Formula; Symmetry; Functional; Maximum atom-resolved spin moment [μ_B]
H6CoN2Cl2; #74; PBEsol; 0.873